Calculated properties

initially bare Co(0001), after adsorbing 6.3 Cl per nm², reaction Cl(g) → Cl(surface), 0.63 nm² cell by rev-vdW-DF2//r2SCAN+rVV10 (remark: r2SCAN+rVV10 missed its lab check) → ΔE_r averaged over coverage from 0 to this value -3.77 eV
a-Ga-Zn-O (cation ratio Ga:Zn = 1:5), O atom (bonded to 1 Ga and 3 Zn; 3.66 Å from the defect) at interstitial H (charge +1; as a hydroxyl; nearest metals Zn at 2.3 Å, Zn at 2.4 Å, Zn at 2.4 Å, Ga at 2.6 Å and Zn at 3.1 Å) by HSE06 on r2SCAN geometries (remark: such values missed their lab check; a learned potential made the glass; includes a lasting rearrangement of the glass) → ¹⁷O QCC (C_Q) 2.25 MHz
cubic Y2O3 (space group Ia-3), Ti on Y's site, charge +2, spin 1/2, on the Y site with 6 O at a mean 2.28 Å, about C1 symmetry, nucleus: O with 1 Ti at 1.94 Å and 3 Y at 2.41 to 2.51 Å, 2.98 Å from the atom with the most spin by DD-PBE0 on HSE06 geometries → ¹⁷O isotropic hyperfine coupling constant -4.46 MHz, ¹⁷O anisotropic HFCC A_aniso (A∥ = A_iso + 2A_aniso) -5.09 MHz, oxygen-17 quadrupole coupling constant (QCC) 2.09 MHz, Voronoi spin population of the atom 0.028 electrons
Cu2O (space group #224), Va_Cu-H_i associate, charge 0, C3v symmetry, local vibrational mode: the highest of 5, mainly a stretch of O-H by PBEsol at r2SCAN's lattice (remark: may depend on the cell's size and k-points) → harmonic vibrational wavenumber 2022 cm^-1
OH/H-terminated AlN(10-10) (one OH on each surface Al, one H on each surface N), band of the N-H stretch of weakly hydrogen-bonded NH bonded to three Al (the higher in wavenumber of 2 such; one mode per cell) at the reacting site after the step O-H* + MoO2Cl2 → O-MoO2Cl* + HCl, A_cell = 0.9 nm² by DFT-PBEsol (remark: not checked against measurements; the product may have lower forms) → IR band intensity per simulation cell (electric field along the surface normal) 52 km/mol
HCO adsorbed on C2H5-precovered Ru(0001) with 4.9 C2H5 per nm², lateral cell area: 1.02 nm² by rev-vdW-DF2 (remark: this method missed its lab check on clean surfaces; an adsorbed state may be short-lived; the layer has a lower arrangement that the search missed; the search may have missed a lower arrangement of the layer) → change in E_ads with respect to the pristine surface (positive = less strongly bound) 0.08 eV
OH⁻-mediated Si–N bond breaking in the SiF3-N(SiH3)2 cluster model of silicon nitride in water, with 6 extra explicit water molecules and 1 M etchant, via an associative route by LC-ωPBE-D3(BJ)/SMD//B3LYP-D4 (remark: this method missed its lab check; no saddle was found, so a constrained structure stands in for it) → free energy of TS1 with respect to the isolated reactants at 25 °C (Si–O formation with 2 H transfers) 32.1 kJ/mol
4H-SiC, P_C-C_i associate, C site with quasi-cubic stacking, spin magnetic moments of 0 μB in the +3 charge state and 1 μB in the +2 charge state, with the +3 state in a metastable atomic configuration by r2SCAN + one-dimensional multiphonon theory with HSE06 coupling (remark: it has rearranged away from the named sites; the pair isn't bound at some charges; the carrier changes its orbital on the way; one vibration describes it poorly; one charge would lose its carrier to a band; the repulsion is overstated; such values missed their lab check badly, and real capture can be far faster) → direct multiphonon-emission cross section for valence-band hole capture at room temperature, q = +2 9.7e-23 cm²
amorphous In-Ga-Zn-O (In:Ga:Zn = 1:2:1), In atom (bonded to 6 O at 2.12 to 2.28 Å), melt-quench model no. 7, without defects by DFT-r2SCAN (remark: such values missed their lab check, which had only other elements; a learned potential made the glass) → ¹¹⁵In C_Q 140 MHz, quadrupole asymmetry parameter η 0.54
Hf on W's site in amorphous W39Si23N38, mean over sites by PBEsol on r2SCAN geometries (remark: not checked against measurements; a learned potential made the glass) → formation energy of the substitutional atom, bulk Hf and W references -1.81 eV
fluorite CaF2, O_F, total magnetic moment 0 μB for q = +1 and 1 μB for q = 0 by DFT-r2SCAN (remark: one vibration describes it poorly; such barriers missed their lab check, and real ones can be far lower) → classical thermal barrier for hole capture from the 1D configuration-coordinate model, starting charge state 0 0.62 eV
fourth intermediate in the aqueous cleavage of the Si-N bond of SiF3-NHCH3 (a cluster model of SiCN) by H3PO4, 3 further explicit waters, etchant at 1 mol/L, associative path; at this point: adduct by ωB97M-V/SMD//B3LYP-D4 → Si-N WBO (bond to leaving group) 0.44, q_IAO(central Si) 1.93 e, partial charge on the leaving nitrogen from intrinsic atomic orbital analysis -0.61 e
bare (001) surface of C54-TiSi2, Si atom (bonded to O and 3 C) of intact adsorbed SiMe3(OMe), θ = 0.64 nm⁻² by r2SCAN+rVV10 (remark: the thin slab distorts; the surface is metastable, as it has a lower form; at best metastable, as a reacted form is lower; a bond of the surface opens) → bonded Si–O distance 1.72 Å, bonded Si–C distance 1.86 Å, height along the surface normal, measured from the adsorbate-free slab's topmost heavy atom 3.5 Å
the aqueous conversion of [Cr(SO4)(OH)(H2O)4] (octahedral, quartet, ligand bound by 1 sulfuryl O) to [Cr(SO4)(OH)(H2O)3] (octahedral, quartet, ligand bound by 2 sulfuryl O), balanced by liquid water; ligand, in any protonation state: sulfate by LC-ωPBE-D3(BJ)/SMD//B3LYP-D4 with no outer waters (remark: not checked against measurements) → ΔG⦵ at 25 °C 13.6 kJ/mol
atomic H adsorbed on Ru/Si-terminated CsCl-type RuSi(110) precovered with 7.2 Cl per nm², 0.97 nm² cell by rev-vdW-DF2 (remark: this method missed its lab check on clean surfaces) → H2(g)-referenced formation energy -0.05 eV, change in E_ads with respect to the pristine surface (positive = less strongly bound) 0.18 eV
amorphous In-Ga-Zn-O (In:Ga:Zn = 3:1:2), O atom (bonded to 4 In; 3.16 Å from the defect) at an O vacancy holding two H (charge 0; as two H on metals; the missing O was bonded to 2 In, 1 Ga and 1 Zn; nearest metals In at 2.0 Å, In at 2.2 Å, Ga at 2.3 Å, Zn at 2.8 Å and Ga at 3.3 Å) by DFT-r2SCAN (remark: not checked against measurements; a learned potential made the glass; includes a lasting rearrangement of the glass; with the core hole its sign may differ) → O 1s binding energy shift without final-state effects, relative to the O average in the defect-free film 0.11 eV, initial-state contribution to the O 1s binding energy shift, referenced to the same atom with no defect present 0.01 eV
TaSi2 (space group P6222), interstitial H next to a vacancy of Ta by PBEsol + defect scattering theory (remark: not checked against measurements) → direction-averaged residual resistivity per atomic percent in the dilute limit 64.6 μΩ cm per at.%
ScF3 (100) facet at its site of sixfold coordination, reaction Sc(NH3)* + NH3(g) → Sc(NH3)2* at a top Sc atom (originally bonded to 6 F), A = 1.62 nm² per surface cell by HSE06-D3(BJ)//r2SCAN+rVV10 (remark: not checked against measurements; a state may be metastable) → reaction energy of the ligand's uptake -0.32 eV
β-Si3N4(0001) with 6.0 NH2 and 6.0 NH per nm², C atom (in a molecule with no bond to the surface; bonded to O and 3 C; C-O 1.43 Å, C-C 1.52 to 1.53 Å; one of 3 alike) of intact adsorbed Hf(OtBu)4, coverage 0.67 per nm² by HSE06 ΔSCF on r2SCAN+rVV10 geometries (remark: not checked against measurements) → core-level C 1s binding-energy shift (relative to C bonded to O and 3 C in gaseous Hf(OtBu)4) -0.68 eV
an antiparallel bilayer of H-WTe2 on GaS in AbbA CbC stacking, sites lettered from the bottom, anions in capitals, strained to a common lattice by HSE06 on r2SCAN+rVV10 geometries (remark: not checked against measurements) → E_v(K) vs. top-surface vacuum level -5.016 eV, wavefunction weight on layer 1 from the bottom at the valence band edge E_v 0.00 %, wavefunction weight on layer 2 from the bottom at the valence band edge E_v 100 %, K-valley conduction band edge E_c relative to the vacuum level on the upper side -3.615 eV, fraction of the CBM state localized on layer 1 from the bottom 0.00 %, fraction of the CBM state localized on layer 2 from the bottom 100 %
bare NiSi(010), in the setting Pnma, whose b is the shortest axis, surface Si atom (bonded to 4 Ni and Si, and to Co of the adsorbate; 0.1 Å above the adsorbate-free surface's top heavy atom; one of 2 alike) beside intact adsorbed CoCp2, coverage 0.89 per nm² by r2SCAN ΔSCF on r2SCAN+rVV10 geometries (remark: its lab check passed, but had no case like this; the thin slab distorts; the surface is metastable, as it has a lower form; partly dissociated, with a bond stretched by over 18%; a bond of the surface opens) → Si 2p3/2 core-level binding energy relative to E_F (calibrated against one experimental peak) 99.02 eV, Si 2p3/2 CLS relative to the substrate component -0.55 eV, Si 2p3/2 XPS shift due to initial-state effects, measured from the substrate's own peak -0.41 eV, relaxation contribution to the Si 2p3/2 chemical shift with respect to the substrate peak -0.14 eV
V2AlC (space group #194), Mo_V by PBEsol on r2SCAN geometries (remark: not checked against measurements) → solution energy of Mo relative to bulk Mo and bulk V 0.63 eV
hydroxylated bixbyite In2O3(111), with 3.4 bridging OH per nm², reaction O-H* + InBr3 → O-InBr2* + HBr (first ligand exchange), 1.78 nm² cell by HSE06-D3(BJ)//r2SCAN+rVV10 (remark: r2SCAN+rVV10 missed its lab check on barriers; the saddle may be that of another motion) → E_a (relative to the adsorbed state) 2.07 eV, saddle-point energy relative to the separated reactants -0.66 eV, reverse barrier height with respect to an intermediate 0.41 eV, energetic span δE, max(E_j − E_i) with state j after state i, desorption included 2.42 eV
CH2C(O)CHCHCHCH(a) → CH2C(O)CHCHCHC(a) + H(a) on the Pt(111) facet by rev-vdW-DF2 → length of the breaking C-H bond in the transition state 1.49 Å, absolute value of the transition-state imaginary frequency, frozen slab 785 cm^-1, net Bader charge of the adsorbate at the transition state -0.30 e, ZPE correction to the forward barrier -0.15 eV